- amorphous In-Ga oxide (In:Ga = 2:1), In atom (bonded to 6 O; 3.92 Å from the defect) at an O vacancy holding two H (charge 0; as two H on metals; the missing O was bonded to 1 In and 2 Ga; nearest metals Ga at 2.0 Å, Ga at 2.1 Å, In at 2.4 Å, In at 2.9 Å and Ga at 3.6 Å): HSE06 on r²SCAN geometries (remark: such values missed their lab check, which had only other elements; a learned potential made the glass; the sign means little, as η is near 1) ¹¹⁵In NMR quadrupolar coupling parameter C_Q -138 MHz
- amorphous ternary oxide containing indium and zinc in a mole ratio of 2 to 1, In atom (bonded to 5 O at 2.08 to 2.20 Å), quenched structure 8, no defects: HSE06 on r²SCAN geometries (remark: such values missed their lab check, which had only other elements; a learned potential made the glass) ¹¹⁵In NMR quadrupolar coupling parameter C_Q 135 MHz